First-principles data

Hf2AsSe2 [R-3m], (0001) surface plane by r2SCAN+D4 => work function φ 4.98 eV
Bi2Ta3Nb3S12 [P-62m], temperature: 300 by hybrid DFT (HSE06) => 4-phonon scattering normalised by total scattering for heat-transporting modes at 300 K (phonon Boltzmann equation, HSE06 hybrid DFT) 6.3 %, phonon mean free path at 50% cumulative lattice thermal conductivity at 300 K (BTE, HSE06) 42.7 nm
Sn5P12S5 [Pm] by r2SCAN+rVV10, an upper bound => potential well depth ΔE of the polar state 6.3 meV per atom, barrier height ΔE for switching the polarization from +P to −P 17.6 meV per atom
AlF3 [Cmcm] by DFT (r2SCAN) => modulus of rigidity 67 GPa, elastic modulus 140 GPa